crystal, space group, case, method, adhesion work on the Mg(0001) surface (r2SCAN meta-GGA) [J/m^2], wetting ratio with the magnesium (0001) surface calculated using the r²SCAN meta-GGA
CaLa5Te8, I-4, "partner: Mg(0001), face: (1 1 0)", r²SCAN, 0.57, 0.467